Simulation summary

formula	symmetry	method	remark	maximum spin polarization of the current over all directions [%]	largest altermagnetic splitting between spin-up and spin-down bands [eV]	average altermagnetic spin splitting [eV]
CuGd₂O₄	I4/mmm	r2SCAN+U	not an altermagnet	0.00	0.00	0.000
TaMnBa₂O₆	P4₂/mmc	r²SCAN	not an altermagnet	0.00	0.00	0.000